Simulation summary

r2SCAN+rVV10 predicts that La4Se3S in Pm-3m has an atomic volume of 27 Å³ per atom.
DFT-r2SCAN gives the (0001) surface of Co2AlSi2 in P-3m1 (no spin) a surface energy of 1.8 J/m².
r2SCAN+rVV10 gives Te5S in C2 a formation energy per atom of 0.0 eV atom⁻¹.
DFT-r2SCAN gives CuAlTe2(001) surface in P-4m2 a surface energy of 0.3 J/m².
DFT-r2SCAN predicts that Zn2SiS2 in R3m (temperature: 600) has a c-axis κ_lat at 600 K from first-principles Boltzmann transport (r²SCAN) of 7.85 W m⁻¹ K⁻¹.
DFT-r2SCAN predicts that MgBe25Te26(21-30) surface in P3 has a surface energy of 0.4 J/m².
r2SCAN+rVV10 gives BeHfTe in Cmcm a density of 8.72 g/cc, a ΔE vs. competing phases of -39 meV/atom, a cohesive energy per atom of 5.02 eV atom⁻¹ and a D(E_F) of 0.21 per eV per atom.
DFT-PBEsol gives Sc2Mg12N3 in R-3m a ρ(300 K) for 8 nm × 8 nm wire of 14.1 μΩ cm.
DFT-r2SCAN gives KSr3Ti2Ta2O12 in R-3m a formation energy per atom of -3.3 eV atom⁻¹.
DFT-r2SCAN gives the (311) surface of MgRhIn2 in Fm-3m a work function Φ of 4.0 eV.
r2SCAN+rVV10 gives CuIn5Te8(001) surface in I-4m2 (remark: may be polar) a surface energy of 0.4 J/m².
r2SCAN+rVV10 predicts that Pb3GeTe3S in R3m has a density of 7.16 g/cc, a ΔE vs. competing phases of 73 meV/atom and a cohesive energy per atom of 3.37 eV atom⁻¹.
r2SCAN+rVV10 gives Ca(IO3)2 in P21 a formation energy per atom of -1.2 eV atom⁻¹. Experiment gives Ca(IO3)2 (lautarite, P21/c) a formation enthalpy of -1003 kJ/mol, or -1.155 eV/atom (298.15 K).
DFT-PBEsol gives Hf4MoN2 in I4/mmm a density of 13.44 g/cc, a ΔE vs. competing phases of 46 meV/atom and a D(E_F) of 0.56 per eV per atom.
DFT-HSE06 gives Ta2Ru4ZnSn in P4/mmm a theoretical energy band gap of 0.2 eV.
DFT-r2SCAN gives a (110) slab of roquesite (CuInS2) a surface energy of 0.5 J/m².